Calculated properties

Task: estimate the r²SCAN+rVV10 on rescaled rev-vdW-DF2 geometries result for outward diffusion of H at the Rh(100) surface (the most weakly bound atom of an adsorbed layer of 10.4 H atoms/nm² (6 per cell), with the others left on the surface, from its most stable site up to 2.15 Å deep to that on the surface) (remark: not checked against measurements; the saddle leads to a state with another adatom moved; not the effective barrier, as the route passes a lower minimum that would trap the atom).
Answer: transition-state energy relative to the initial state, excluding zero-point energy 0.20 eV

Task: estimate the ωB97M-V/SMD//B3LYP-D4 result for the second intermediate in the aqueous cleavage of the Si-N bond of SiF2-NH in the ring SiF2NH(SiH2NH)2 (a cluster model of silicon nitride) by water (helped by H3PO4) (3 further explicit waters, etchant at 1 mol/L, associative path; at this point: adduct).
Answer: Wiberg bond index of the Si–N bond to the leaving group 0.77, intrinsic atomic orbital partial charge on the central silicon atom 1.91 e, intrinsic atomic orbital (IAO) charge of the departing nitrogen -1.18 e and Wiberg bond order (WBO) of the new silicon–oxygen bond 0.46

Q: What does ωB97M-V/C-PCM//B3LYP-D4 give for the aqueous cleavage of the Si-Sb bond of SiF3-SbH2 (a cluster model of antimony-doped silicon) by water (3 further explicit waters, in pure water, associative path) (remark: this method missed its lab check; the change with temperature is unreliable)?
A: The decadic logarithm of the Eyring–Polanyi rate per bond in s⁻¹ at 80 °C in neat water is 3.3 and the decadic logarithm of the Eyring–Polanyi rate per bond in s⁻¹ at 160 °C in neat water is 3.6.

Task: estimate the HSE06 on r²SCAN geometries result for an O atom (bonded to 2 In and 1 Ga at 1.85 to 2.19 Å) in amorphous indium gallium zinc oxide with an atomic ratio of In:Ga:Zn = 3:2:1 (quenched, defect-free, sample ID 6) (remark: such values missed their lab check; a learned potential made the glass).
Answer: ¹⁷O NMR quadrupolar coupling parameter C_Q 4.88 MHz

Task: estimate the ωB97M-V/SMD//B3LYP-D4 result for the second transition state in the aqueous cleavage of the Si-N bond of SiCl(OH)2-NHSiH3 (a cluster model of nitride with leftover Cl) by HO2⁻ (keeping its O-O bond) (3 further explicit waters, etchant at 1 mol/L, associative path; at this point: H transfer).
Answer: Wiberg bond index of the Si–N bond to the leaving group 0.58, intrinsic atomic orbital partial charge on the central silicon atom 1.74 e and intrinsic atomic orbital (IAO) charge of the departing nitrogen -1.03 e

Q: What does PBEsol on HSE06 geometries give for the S_{C} defect in 4H-CSi (4H polytype, charge +1, spin 1/2, on the hexagonal site of C, about Cs symmetry, nucleus: Si with 4 C at 1.87 to 1.89 Å, 3.12 Å from the atom with the most spin, mean of 2 alike) (remark: rough, as it's sensitive to the k-mesh; the isotropic part lacks core polarization)?
A: The ²⁹Si a_iso is -22.9 MHz and the anisotropic HF interaction constant b for ²⁹Si (defined by A∥ = a + 2b) is -1.32 MHz.

Q: What does optB86b-vdW on r²SCAN geometries give for vanadium diffusion via vacancies in AlOs (Pm3̄m) (Al-substitutional, in a pair with V_Al, rich limits at Δμi = 0 or zero vacancy formation energy, whichever is reached first, without other compounds) (remark: the same calculation in r2SCAN missed its lab check; a lower, disordered structure isn't counted; diffusion in real samples may be far faster)?
A: The activation energy of diffusion with equilibrium vacancies, Os-rich is 6.68 eV and the activation energy of diffusion with equilibrium vacancies, Al-rich is 7.41 eV.

Task: estimate the PBEsol result for 2D Ge₂SSe (SnS prototype), top Ge+S, bottom Ge+Se (in a form that is relaxed from a start with the two planes slid opposite ways, and the metals close together between the chalcogens, on the polar form's lattice) (remark: not checked against measurements).
Answer: E_tot w.r.t. the polar form 68.74 meV per 4-atom cell

Task: estimate the r²SCAN on r²SCAN+rVV10 geometries result for a surface O atom (bonded to H and 2 Al; donating an H bond to O; 1.3 Å below the adsorbate-free surface's top heavy atom) beside reacted acetylacetone (enol) (split into C5H7O2 (on Al) and H (on O)) on bare amorphous Al2O3 (coverage 0.90 per nm²) (remark: one small patch, and a learned potential made the glass; other products may be lower).
Answer: Bader charge on O in the ground state -1.58 e and atoms-in-molecules (AIM) charge on O with the core vacancy present and its charge counted -0.90 e

Task: estimate the ωB97M-V/SMD//B3LYP-D4 with 12 explicit outer waters and a learned potential's vibrations result for the aqueous conversion of [Y(C2H3O2)2(H2O)5]⁺ (tricapped trigonal prismatic, singlet, ligand bound by 4 carboxyl O) to [Y(C2H3O2)2(H2O)6]⁺ (square antiprismatic, singlet, ligand bound by 2 carboxyl O) (balanced by liquid water; ligand, in any protonation state: acetate) (remark: not checked against measurements; unsure by about 10 kJ/mol).
Answer: change in standard Gibbs free energy at 25 °C 16.0 kJ/mol

Q: What does rev-vdW-DF2 give for an ordered monolayer of the amine C18H39N (R-NH2 → RNH2*, R = octadecyl) on bare Re(0001) (3.81 molecules per nm², 1 per cell) (remark: not checked against measurements)?
A: The reaction energy per molecule relative to the uncoated surface and gas-phase molecules (negative = favorable) is -2.56 eV, the reaction energy per unit area relative to the uncoated surface and gas-phase molecules (negative = favorable) is -9.8 eV/nm² and the work function Φ of the uncoated substrate is 5.33 eV.

Q: What does optB88-vdW//rev-vdW-DF2 give for the formation of SiH₃SiH₂* and H* from Si₂H₆* on the Co/Si-terminated CoSi(100) slab with CH₂CHCH₂ preadsorbed at a surface density of 3.4 nm⁻² (surface cell area 1.17 nm²) (remark: the same calculation in rev-vdW-DF2 missed its lab check on clean surfaces' barriers; the layer rearranges into a higher form than its reference, and a lower one may exist)?
A: The ETS − E(separately adsorbed products) is 0.04 eV, the ETS − E(gas-phase reactant) is -1.38 eV and the transition-state energy relative to that on the clean surface, both referenced to the gas phase is 0.45 eV.

Task: estimate the r²SCAN+rVV10 result for the reaction Mg-O + NH3 → Mg-NH2 + H-O of one molecule with one Mg-O bond in MgSiO₃ (amorphous) (at one 1.97 Å bond picked for a low transition state, with the attacked Mg bonded to 4 O, and the leaving O to 1 Si and 2 Mg at angles of 91° and 141° to the bond, at the transition state) (remark: a learned potential made the glass; other bonds change too; the attacked bond doesn't fully break).
Answer: partial charge of the attacked magnesium from Bader analysis 1.68 e, Bader charge on the leaving O atom -1.43 e, net atomic charge of the molecule's N from Bader analysis -1.59 e and Bader charge of the transferred hydrogen 0.57 e

Task: estimate the LAK on r²SCAN geometries result for a Ga atom (bonded to 5 O; 3.39 Å from the defect) at an O vacancy with one H 3.9 Å away (charge -1; as H on metal; the missing O was bonded to 1 In, 2 Ga and 1 Zn; the metals nearest to the vacant site are Zn at 1.5 Å, Ga at 1.8 Å, Ga at 2.1 Å, Zn at 2.6 Å and In at 3.6 Å) in amorphous In-Ga-Zn oxide (In:Ga:Zn = 2:3:1) (remark: such values missed their lab check; a learned potential made the glass; metals trap two of the electrons, and in HSE06 such forms are almost never as stable as charge +1).
Answer: nuclear quadrupole coupling constant C_Q of ⁷¹Ga -28.8 MHz

Task: estimate the r²SCAN result for Ni diffusion via vacancies in SiTi (Pnma) (replacing titanium, paired with a titanium vacancy, with b < c < a) (remark: not checked against measurements).
Answer: Eb(solute–vacancy), with Eb > 0 for attraction 0.39 eV

Task: estimate the RPBE//rev-vdW-DF2 result for the elementary step SiH₃Cl(ads) → SiH₂Cl(ads) + H(ads) on NiSi(111) terminated by both Ni and Si, at a 1-dimethylamino-2-propoxide precoverage of 1.9 nm⁻² (1.54 nm² cell, dmap: 1-dimethylamino-2-propoxide) (remark: the layer has a lower arrangement that the search missed; the reactant is unbound in this method, so this means little).
Answer: forward barrier Ea,fwd, referenced to the adsorbed reactant 0.17 eV

Q: What does LAK with a full core hole on r²SCAN geometries give for an O atom (neighbours Ga at 1.85 Å (which has 4 O), Zn at 1.99 Å (4 O), In at 2.10 Å (5 O); 2.66 Å from the defect) at an O vacancy (charge 0; the missing O was bonded to 1 In, 1 Ga and 2 Zn; nearest metals Ga at 1.5 Å, Zn at 1.5 Å, Zn at 2.3 Å, In at 2.7 Å and Ga at 3.4 Å) in amorphous indium gallium zinc oxide with an atomic ratio of In:Ga:Zn = 1:3:2 (broadened by 1 eV, energy scale aligned to the experimental peak of ZnO) (remark: such values missed their lab check; a learned potential made the glass)?
A: The O K-edge absorption onset at a cross section of 0.25 Mb is 532.05 eV, the centroid energy of the O K-edge absorption spectrum between 528 and 548 eV is 538.51 eV, the location of the 1st of 3 maxima in the O K-edge absorption cross-section is 533.8 eV, the energy of the 2nd of 3 peaks in the O K-edge XANES is 536.7 eV and the position of the 3rd of 3 oxygen K-edge X-ray absorption peaks is 538.4 eV.

Q: What does r²SCAN give for a Ga atom (bonded to 4 O; 3.94 Å from the defect) at interstitial H (charge -1; as a hydroxyl; nearest metals Ga at 2.4 Å, Zn at 2.5 Å, Zn at 2.7 Å, Ga at 3.2 Å and Ga at 3.2 Å) in a-Ga-Zn-O (cation ratio Ga:Zn = 2:1) (remark: not checked against measurements; a learned potential made the glass; metals trap two of the electrons; without the cell's charged background, about 0.2 eV higher per unit of positive charge; with the core hole its sign may differ)?
A: The Ga 1s XPS binding energy shift (initial-state approximation) referenced to the mean of all Ga sites in the defect-free film is 0.06 eV and the initial-state Ga 1s core-level binding energy shift relative to the same atom in the defect-free structure is -0.20 eV.

Q: What does r²SCAN+rVV10 with HSE06 band edges give for the Pt_{Al} defect in AlAs₄In₃ (P4̄3m) (chemically ordered alloy, elemental reservoirs (Δμi = 0 for all species)) (remark: a lower state may be missing; not checked against measurements)?
A: The defect formation energy E^f for a mid-gap Fermi level is 2.49 eV and the preferred defect charge q with the electron chemical potential at mid-gap is 0.00 e.

Task: estimate the HSE06 result for substitutional N on an O site near the amorphous Al₂O₃/amorphous In₃GaZn₂O₈ interface (2.4 Å from interface 1 in a-In₃GaZn₂O₈, coordinated by 2 Ga and 1 Zn) (remark: one site in one model; a metastable level; the glass itself may hold the carrier; includes a wider rearrangement of the stack; not converged with the cell's size; this method missed its lab check).
Answer: Fermi level above the amorphous In₃GaZn₂O₈ VBM at which charge states +1 and 0 have equal formation energy 1.53 eV, (+1/0) charge transition level below the CBM of amorphous In₃GaZn₂O₈ 0.74 eV, Fermi level above the amorphous Al₂O₃ VBM at which charge states +1 and 0 have equal formation energy 1.37 eV and (+1/0) charge transition level below the CBM of amorphous Al₂O₃ 4.07 eV

Q: What does PBEsol ΔSCF on HSE06 geometries give for a Si atom (bonded to 4 O at 1.60 to 1.64 Å; 7.4 Å from the defect's centre; 1.5 Å into the amorphous SiO2 from the other interface) at interstitial H (charge +1; 5.7 Å into the amorphous SiO2 from the interface) in a stack of a-HfO₂-coated a-SiO₂ (remark: atoms' shifts narrowly missed their lab check; one small model of the interface; the frozen core made Si's shifts 12% too large in test molecules)?
A: The XPS binding-energy shift of Si 2p from the same atom's defect-free value is 0.25 eV, the contribution of initial-state effects to the silicon 2p XPS shift compared with the same atom without the defect is 0.24 eV and the final-state component of the Si 2p CLS vs. the same atom in the defect-free cell is 0.01 eV.

Q: What does r²SCAN+rVV10//rev-vdW-DF2 give for Si2Cl6 adsorbed on Si-terminated C54-TiSi2(111) precovered with 3.3 (Cp) per nm² (surface cell area 1.82 nm²) (remark: the same calculation in rev-vdW-DF2 missed its lab check on clean surfaces)?
A: The adsorption energy ΔE_ads (exothermic negative) is -0.58 eV.

Task: estimate the LAK ΔSCF on r²SCAN geometries result for a Ga atom (neighbours O at 1.88, 1.89, 1.99 and 2.23 Å; H at 1.64 Å; nearest metal Zn at 2.93 Å; 1.64 Å from the defect) at an O vacancy with one H 3.7 Å away (charge -1; as H on metal; the missing O was bonded to 1 In, 1 Ga and 1 Zn; the metals nearest to the vacant site are In at 2.2 Å, In at 2.6 Å, Ga at 3.3 Å, Zn at 3.6 Å and Ga at 3.8 Å) in amorphous indium gallium zinc oxide with an atomic ratio of In:Ga:Zn = 2:1:1 (remark: not checked against measurements; a learned potential made the glass; it may ionize in a larger cell; metals trap two of the electrons, and in HSE06 such forms are almost never as stable as charge +1; includes a lasting rearrangement of the glass; without the cell's charged background, about 0.2 eV higher per unit of positive charge).
Answer: ΔBE(Ga 2p) relative to the Ga mean in the defect-free film -0.45 eV

Task: estimate the HSE06 band edges on the r²SCAN+rVV10 line-up result for a ferroelectric Pca2_1 HfO₂(111) film sandwiched between Ru(0001) electrodes under short-circuit conditions (6 cation planes thick, hcp Ru strained to fit the film, abrupt single-domain model, polarization counted from cubic fluorite, with 1/2 O removed and 1/2 N added for each outermost cation at its top interface, polarized toward the top interface) (remark: this method missed its lab check).
Answer: electron barrier height for polarization directed away from the interface 2.46 eV, Schottky barrier for electrons ΦBn (P toward the contact) 2.34 eV, p-type SBH (polarization away from the interface) 3.65 eV and Φp (P pointing toward the interface) 3.77 eV

Task: estimate the r²SCAN+rVV10 result for the etch step (*N)2(*NH)SiF + HF(g) + H2O(g) → (*N)2SiF2 + *NH2 + H2O(g) (HF breaking the Si-N back bond (to *NH), with H2O as the proton's relay) on a-Si₃N₄ surface model with 4.3 NH₂ sites and 4.3 NH sites per nm² (attack on the 1.70 Å bond of the Si with pre-reaction bonds to F (1.61 Å) and N (1.70, 1.78, 1.82 Å), in a cell of 1.16 nm²) (remark: its edge-sharing tetrahedra may be unusually reactive; one patch of a glass that a learned potential made; one site of one small amorphous model; the surface is metastable, as it has a lower form).
Answer: slab HOMO energy vs. vacuum after reaction, with any gas-phase product removed -5.22 eV, vacuum-referenced energy of the slab's lowest unoccupied state after reaction and desorption of any volatile product -1.50 eV and change in outward dipole moment per cell after the reaction step and removal of any gaseous product, relative to the surface before the step -0.37 e Å

Task: estimate the PBE0-D4//rev-vdW-DF2 result for the sublimation Cu3(C4H2F3N2)3(s) → Cu3(C4H2F3N2)3(g) (C4H2F3N2 has SMILES FC(F)(F)c1cc[n-]n1) (P21/c molecular crystal with 8 formula units in the primitive unit cell) (remark: the same calculation in rev-vdW-DF2 missed its lab check on differences between like compounds).
Answer: sublimation energy at 0 K without ZPE 163.7 kJ/mol, approximate solid-to-gas enthalpy change at 298 K (static energy change − 2RT) 158.8 kJ/mol and D4 dispersion correction to the static sublimation energy 172.6 kJ/mol

Q: What does PBEsol give for diffusion of the pair of substitutional Si and a vacancy on Ti sites along the Σ5 (001) twist grain boundary in rock-salt TiN (remark: not checked against measurements)?
A: The diffusion barrier along [310] is 2.10 eV, the diffusion barrier along [1̄30] is 2.10 eV, the minimum migration barrier over directions, relative to the bulk value is -1.87 eV and the migration barrier in the easiest direction minus the bulk's, plus the segregation energy is -3.95 eV.

Q: What does rev-vdW-DF2 give for atomic H adsorbed on Al/Ni-terminated NiAl(110) precovered with 22.4 Ni per nm² (0.94 nm² cell)?
A: The sum of net atomic Bader charges over the adsorbate is -0.22 e, the change in surface work function after adsorption is -0.03 eV and the top harmonic vibrational frequency of the adsorbed species is 1271 1/cm.

Q: What does r²SCAN-D4//ωB97X-D3(BJ) give for the gas-phase protolysis Pt(MeCp)(CH3)2I + HI → Pt(MeCp)(CH3)I2 + CH4 (remark: the same calculation in ωB97M-V missed its lab check on transition metals' reaction enthalpies)?
A: The heat of reaction ΔH at 298 K is -102.2 kJ/mol.

Q: What does PBEsol ΔSCF on HSE06 geometries give for a Si atom (bonded to 3 Si at 2.35 to 2.42 Å; 3.5 Å from the defect's centre; 3.4 Å into the Si from the interface) at a Si vacancy (charge -2; 3.4 Å into the Si from the interface) in a stack of fully strained Si₀.₅Ge₀.₅ epilayer on (001)-oriented silicon (remark: atoms' shifts narrowly missed their lab check; one small model of the interface; the frozen core made Si's shifts 12% too large in test molecules)?
A: The XPS binding-energy shift of Si 2p from the same atom's defect-free value is -0.75 eV, the contribution of initial-state effects to the silicon 2p XPS shift compared with the same atom without the defect is -0.56 eV and the final-state component of the Si 2p CLS vs. the same atom in the defect-free cell is -0.19 eV.

Task: estimate the PBE0-D3(BJ)/SMD//B3LYP-D4 result for the aqueous cleavage of the Si-C bond of SiF3-CH2CH2SiH3 (a cluster model of SiC or SiCO) by F⁻ (3 further explicit waters, etchant at 1 mol/L, associative path) (remark: this method missed its lab check).
Answer: largest free energy barrier at 25 °C measured from the reactants or any preceding on- or off-pathway minimum 123.0 kJ/mol and log10 of the per-bond transition state theory rate in s⁻¹ at 25 °C in 1 M etchant -8.7

Task: estimate the r²SCAN+rVV10 result for the band of the Ge-H stretch of GeH3 bonded to Ge (one mode per cell) at the reacting site after the step Ge2H6(g) → GeH3* + GeH3* (at two bonded surface atoms (bare Si and bare Ge)) on (110)-oriented silicon with hydrogen surface termination outside the reaction site (cell area 1.3 nm²) (remark: not checked against measurements; the product may have lower forms).
Answer: IIR per cell (E ⊥ surface) 0.5 km/mol